Simulation summary

a-InGaZnO4 at a low density of 4.75 g/cm³, Zn atom (bonded to 4 O at 1.90 to 1.99 Å), pristine, quenched model 5 by HSE06 on r²SCAN geometries (remark: such values missed their lab check; a learned potential made the glass; the sign means little, as η is near 1) → quadrupole coupling C_Q of ⁶⁷Zn 18.6 MHz